First-principles data

transition-state theory on HSE06-D3(BJ)//r2SCAN+rVV10 run on amorphous HfO₂ surface with an OH density of 6.7 nm⁻², reaction C2H5* + H2O → C2H6O + H* at a full inhibitor layer of iodoethane (bound by EtI → C2H5* + I*; 1.7 per nm²), surface cell area 1.19 nm², p = 10 Pa (remark: r2SCAN+rVV10 missed its lab check on layers' densities and losses; one patch of a glass that a learned potential made; other bonds change too) finished: log10 of the site-normalized net reaction rate in s⁻¹ at 150 °C, with competing channels neglected = -16.3, log10 of the site-normalized net reaction rate in s⁻¹ at 250 °C, with competing channels neglected = -13.0, log10 of the site-normalized net reaction rate in s⁻¹ at 350 °C, with competing channels neglected = -10.8, log10 of the site-normalized net reaction rate in s⁻¹ at 450 °C, with competing channels neglected = -9.2